BaSrScBiO6 in R3; DD-r²SCANH; calculated minimum direct energy gap 4.407 eV
Y2Ga4ScAlN8 in Amm2; TASK; calculated minimum direct energy gap 3.029 eV